- Hf6CO2 (space group P-31m): HISS calculated Eg 0.00 eV
- orthorhombic Mo3Co3Ni2 (space group No. 25): AM05 calculated Eg 0.00 eV
- Cu2ZnSnS3Se (space group Cc), +3% biaxial strain in the (001) plane, other dimensions held: GGA-PBEsol calculated Eg 0.00 eV
- cubic NaAgMnH6 (space group No. 216): HSE06 calculated Eg 2.25 eV
- trigonal Sn6SSe4Te (space group No. 156): sX-LDA calculated Eg 0.26 eV
- orthorhombic C5H7Cl2N5 (space group No. 62): TASK calculated Eg 3.58 eV
- hexagonal URe2 (space group No. 194), +3% [0001] uniaxial strain: HSE06 calculated Eg 0.00 eV
- rhombohedral SrMg2V2O8 (space group No. 160): HSE06 calculated Eg 4.47 eV
- tetragonal Sc2Sb4O8BrCl (space group No. 139): HSE06 calculated Eg 1.78 eV
- monoclinic Li3CrH6 (space group No. 12): HSE06 calculated Eg 3.94 eV
- fluorite-type PdH2: LDA calculated Eg 0.00 eV
- hexagonal ordered GaSb0.25As0.75 (space group No. 186): HSE06 calculated Eg 0.91 eV; vs observed: GaSb0.25As0.75 (alloy, F-43m): band gap 1.08 eV (film, 300 K, photoemission)
- cubic VPt (space group No. 221), keeping the TiPt lattice: PBEsol+DMFT calculated Eg 0.00 eV
- tetragonal IrNi6Cu (space group No. 123): HSE12 calculated Eg 0.00 eV
- La2Zr2O7 (space group Fd-3m), at 6 GPa: GGA-PBEsol calculated Eg 4.00 eV
- SrCd2N2 (space group P-3m1): HSEsol calculated Eg 0.49 eV
- orthorhombic Hf2TaSi2Ge (space group No. 65): HSE06 calculated Eg 0.00 eV
- MgInSnSb (space group P4mm), +1.5% uniaxial strain along [001]: WC calculated Eg 0.00 eV
- monoclinic Cu4SnGeTe6 (space group No. 8), [010] axis strained by +1%, remaining dimensions unchanged: GGA-PBEsol calculated Eg 0.00 eV
- monoclinic C2HgN2Se2 (space group No. 14), -3% [010] uniaxial strain: HSE06+D3 calculated Eg 3.17 eV
- monoclinic RuAsP (space group No. 10): HSE06 calculated Eg 0.68 eV; vs observed: RuAsP (phase not stated): optical gap 0.8 eV (298 K, approximate, sintered powder, diffuse reflectance)
- cubic AgGa (space group No. 221): r²SCAN calculated Eg 0.00 eV
- monoclinic Pb2W2N5 (space group No. 12): vdW-DF-cx calculated Eg 0.00 eV
- Hf3MoC3N (space group Amm2): MN12-SX calculated Eg 0.00 eV
- monoclinic C18H10I2O2S2 (space group No. 14): LDA calculated Eg 1.11 eV
- rhombohedral BaNiCu2 (space group No. 160): r²SCAN+SOC calculated Eg 0.00 eV
- cubic Mo15Co (space group No. 221), -0.75% [111] uniaxial strain: GGA-PBEsol calculated Eg 0.00 eV
- cubic Li2Ti3NbO8 (space group No. 212): r²SCAN calculated Eg 0.00 eV
- monoclinic Pd5Ag (space group No. 12): HISS calculated Eg 0.00 eV
- monoclinic ordered CaSi0.25Ge0.75 (space group No. 8): BEEF-vdW calculated Eg 0.00 eV
- half-Heusler TiPtGe (space group No. 216), +0.75% [110] uniaxial strain: HSE06 calculated Eg 1.61 eV
- tetragonal K3NaCl8F4 (space group No. 139): r²SCAN calculated Eg 2.50 eV